Calculated properties

Within HSE06, the (10-10) surface of Nb2Co3Al (P63/mmc) (12.6 Å film) is found to have a mean density of states in a window of roughly ±0.2 eV centred on E_F of 0.680 states/eV per atom.
Within r2SCAN, Hf4TiCN4 (I4/m) is found to have a unit-cell parameter a of 7.143 Å and a unit-cell parameter c of 4.473 Å.
Ta2V2C3 (C2/m) was studied in HSE06, where its mean density of states in a window of roughly ±0.2 eV centred on E_F equals 0.383 states/eV per atom.
Within HSE06, NaHgPO4 (Cmcm) is found to have a calculated width of the largest electronic gap close to E_F of 3.337 eV and a calculated energy of the lowest unoccupied state relative to the highest occupied state of 3.337 eV.
CoPd(10-10) (P-3m1) (4.6 Å film) was studied in r2SCAN, where its magnetization M equals 1.1 μB/atom.
Sn2SiGeO8 (I-4m2) was studied in r2SCAN, where its modulus of rigidity (Hill average) equals 88.91 GPa, its Hill Young's modulus E_H equals 234.3 GPa, its elastic stiffness c11 equals 379.6 GPa, its elastic stiffness c12 equals 81.41 GPa, its elastic stiffness c13 equals 146.1 GPa and its elastic stiffness c33 equals 444.5 GPa.
Within PET-OMat-S (machine-learned potential), LaYAg2(110) (P4/mmm) (7.7 Å film) is found to have a surface formation energy of 0.7 J/m².
A neutral missing P atom (V_P) (9-fold site) in ScNi6P4 (P-6m2) (33-atom cell) was studied in r2SCAN, where its mean density of states in a window of roughly ±0.4 eV centred on E_F equals 0.518 states/eV per atom.
Within PBEsol, the (010) surface of LiSbS (P21/m) (19.6 Å film) is found to have a work function Φ of 4.3 eV.
A (10-10) film of LaRuZn (about 12 Å thick (on the ordered crystal's own axes)) was studied in HSE06, where its calculated band-gap energy equals 0.0 eV.
Within r2SCAN+D3(BJ), ordered Cd0.375Hg0.625O (P1) (remark: doubtful) is found to have a hole eff. mass (directional harmonic avg.) of 1.466 m₀.
Within PBEsol+D3, Ga4As2PBi (P-42m) is found to have a formation enthalpy of -0.2 eV atom⁻¹.
Within SOGGA, EuAl2Ge2 (P-3m1) is found to have a mean density of states in a window of roughly ±0.4 eV centred on E_F of 1.460 states/eV per atom, a spin polarisation of the electronic states near the Fermi level of 89.80 % and a max. atomic spin moment m_s of 6.503 μB.
A neutral missing K atom (V_K) in KCuH2 (C2/m) (32-atom cell) was studied in HSE06, where its calculated width of the largest electronic gap close to E_F equals 2.082 eV and its calculated energy of the lowest unoccupied state relative to the highest occupied state equals 0.000 eV.
Within HSE06, a neutral missing Ba atom (V_Ba) (13-fold site) in Ba5Bi2P (P-1) (32-atom cell) is found to have a mean density of states in a window of roughly ±0.4 eV centred on E_F of 0.300 states/eV per atom.
The (110) surface of GaAl2As3 (Cmc21) (12.0 Å film) was studied in HLE17, where its electron affinity (EA) equals 4.4 eV.